- diamond cubic silicon, substitutional Tc (Tc_Si), most stable configuration of each charge state: HSE transition level above the valence band top at a hydrostatic volume change of -1.5% (0/-1) 0.449 eV, transition level above the valence band top at a hydrostatic volume change of +1.5% (0/-1) 0.477 eV, transition level above the valence band top at -2% biaxial strain in the (001) plane in the most favourable orientation (0/-1) 0.388 eV, transition level above the valence band top at +2% biaxial strain in the (001) plane in the most favourable orientation (0/-1) 0.342 eV, transition level above the valence band top at -1% strain under uniaxial stress along [110] in the most favourable orientation (0/-1) 0.394 eV, transition level above the valence band top at +1% strain under uniaxial stress along [110] in the most favourable orientation (0/-1) 0.434 eV